Calculations on the uncharged aqueous species [Mg(C2H6O7P2)(H2O)4] (octahedral, singlet, ligand bound by 2 phosphoryl O, protonated at alcohol O and phosphoryl O ×2; ligand, in any protonation state: 1-hydroxyethane-1,1-diphosphonate) with B3LYP-D4/C-PCM with no outer waters yield a highest harmonic frequency of 3841 cm-1.
Calculations on gaseous ZnEt(vinyl) (name: ethyl(vinyl)zinc) with ωB97M-V without VV10//ωB97X-D3(BJ) (remark: not checked against measurements) yield a static electronic polarizability (αxx + αyy + αzz)/3 of 11.5 Å^3.
With HSE06 on r2SCAN geometries, we obtain for an O atom (bonded to 2 Ga and 1 Zn at 1.80 to 2.06 Å) in a-InGaZnO4 obtained at a quenching rate of 270 K ps⁻¹ (defect-free, quenched sample 7) (remark: such values missed their lab check; a learned potential made the glass) a ¹⁷O C_Q of 5.91 MHz.
With ωB97M-V//PBE0-D3(BJ), we obtain for the gas-phase reaction Sn(iPr)(NMe2)3 + NH3 → Sn(iPr)(NH2)(NMe2)2 + HNMe2 (remark: not checked against measurements) a reaction enthalpy ΔHr at T = 298 K of 2.7 kJ/mol, a Gibbs free energy of reaction at 298 K and 1 bar of -8 kJ/mol, a Gibbs free energy of reaction at 500 K and 1 bar of -16 kJ/mol and a Gibbs free energy of reaction at 700 K and 1 bar of -25 kJ/mol.